Simulation summary

Task: estimate the mBJ result for MgCdGeSiO6 (R3, No. 146).
Answer: reciprocal of the direction-averaged inverse hole effective mass 2.207 mₑ

Q: What does r2SCAN give for the aluminum tantalum niobium oxide Al2TaNbO8 (Cm, No. 8) (remark: doubtful)?
A: The reciprocal of the direction-averaged inverse hole effective mass is 1.311 mₑ.

Task: estimate the vdW-DF-cx result for the lead titanium tin oxide Pb2TiSnO6 (Pmm2, No. 25) ((010) biaxial strain, ε = +1.5%).
Answer: reciprocal of the direction-averaged inverse hole effective mass 0.616 mₑ

Task: estimate the PBE result for rutile titanium dioxide.
Answer: reciprocal of the direction-averaged inverse hole effective mass 3.005 mₑ
Experiment gives TiO2 (anatase, I41/amd) a hole mass of 0.8 m_e.

Q: What does GLLB-SC give for ordered GeS0.5Se0.5 (Pmm2, No. 25)?
A: The reciprocal of the direction-averaged inverse hole effective mass is 0.122 mₑ.

Q: What does PBEsol give for silver chromite (P2/m, No. 10) (remark: doubtful)?
A: The reciprocal of the direction-averaged inverse hole effective mass is 2.483 mₑ.

Task: estimate the PBE result for Cd3In2SiO8 (Cm, No. 8) ((100) biaxial strain, ε = +1%) (remark: doubtful: the gap is so narrow that the bands may be inverted).
Answer: reciprocal of the direction-averaged inverse hole effective mass 4.366 mₑ

Task: estimate the PBE result for LuInSi2O7 (C2, No. 5).
Answer: reciprocal of the direction-averaged inverse hole effective mass 2.926 mₑ

Q: What does PBE give for the lutetium gallium aluminum oxide LuGa2AlO6 (R3, No. 146)?
A: The reciprocal of the direction-averaged inverse hole effective mass is 2.586 mₑ, the arithmetic mean of the Voigt and Reuss shear moduli is 77.25 GPa, the Young's modulus (Voigt–Reuss–Hill average) is 201.6 GPa, the c11 is 323.6 GPa and the c12 is 154.0 GPa.

Task: estimate the PBE+D3 result for Al2SbBr (Cm, No. 8).
Answer: reciprocal of the direction-averaged inverse hole effective mass 0.748 mₑ

Q: What does PBE give for orthorhombic zinc silicon nitride (Pna2_1, No. 33) (-1.5% uniaxial deformation along [010]) (remark: doubtful)?
A: The reciprocal of the direction-averaged inverse hole effective mass is 1.221 mₑ.

Task: estimate the PBEsol result for Ag5PS4Cl2 (Amm2, No. 38) (+3% uniaxial deformation along [001]).
Answer: reciprocal of the direction-averaged inverse hole effective mass 1.390 mₑ, strain-induced change in total energy 1.398 meV/atom and tension-positive uniaxial stress 0.745 GPa

Q: What does GLLB-SC give for Si3Ge2Sn (P3m1)?
A: The reciprocal of the direction-averaged inverse hole effective mass is 0.149 mₑ.

Task: estimate the LDA result for tungsten difluoride dioxide (Pmc2_1, No. 26) ((100) biaxial strain, ε = +2%).
Answer: reciprocal of the direction-averaged inverse hole effective mass 1.727 mₑ, strain-induced change in total energy 9.706 meV/atom and mean in-plane normal stress in the tension-positive convention 3.877 GPa

Q: What does PBE give for the hafnium zirconium titanium oxide HfZrTi2O8 (Pmmm, No. 47) ((001) biaxial strain, ε = -1%) (remark: doubtful)?
A: The reciprocal of the direction-averaged inverse hole effective mass is 2.560 mₑ.

Q: What does LDA give for the yttrium scandium aluminum nitride YScAl2N4 (P4/mmm, No. 123)?
A: The reciprocal of the direction-averaged inverse hole effective mass is 0.259 mₑ.

Task: estimate the SCAN result for the lead hafnium zirconium oxide Pb2HfZrO6 (Fm-3m, No. 225) (using the Pb2HfTiO6 cell parameters).
Answer: reciprocal of the direction-averaged inverse hole effective mass 0.435 mₑ

Task: estimate the MS2 result for MoSeTe (P63mc).
Answer: reciprocal of the direction-averaged inverse hole effective mass 1.140 mₑ

Task: estimate the PBE result for the lithium hafnium phosphide Li5HfP3 (C2/c, No. 15) (remark: doubtful).
Answer: reciprocal of the direction-averaged inverse hole effective mass 0.860 mₑ

Q: What does rSCAN give for CsRbGeBr3I3 (C2, No. 5) (using the CsRbSnBr3I3 cell parameters) (remark: doubtful)?
A: The reciprocal of the direction-averaged inverse hole effective mass is 0.907 mₑ.

Task: estimate the r2SCAN result for LaCuOSe (P4/nmm) (on the lattice of LaCuOS).
Answer: reciprocal of the direction-averaged inverse hole effective mass 0.601 mₑ
Measurements on LaCuOSe (P4/nmm) find a hole mass of 1.6 m_e (film, 1.7e+21 carriers per cm³, Mg-doped, degenerate, Drude analysis with Hall data, free-carrier absorption).

Task: estimate the r2SCAN result for the gallium scandium nitride GaSc5N6 (P-6m2, No. 187).
Answer: reciprocal of the direction-averaged inverse hole effective mass 0.332 mₑ

Task: estimate the rSCAN result for huntite-type LaFe3B4O12 (under biaxial strain of +1.5% in the (0001) plane, other dimensions fixed) (remark: not the ground state; doubtful).
Answer: reciprocal of the direction-averaged inverse hole effective mass 6.851 mₑ

Q: What does r2SCAN give for the barium strontium hafnium oxide BaSrHf2O6 (P4/mmm, No. 123) (P = 3 GPa) (remark: doubtful)?
A: The reciprocal of the direction-averaged inverse hole effective mass is 1.244 mₑ.